| formula | method | remark | thermochemical threshold energy at 0 K [eV] |
|---|---|---|---|
| the gas-phase dissociative electron attachment e⁻ + InHMe → InH + CH3⁻ | r2SCAN-D4//ωB97X-D3(BJ) | not checked against measurements | 1.24 |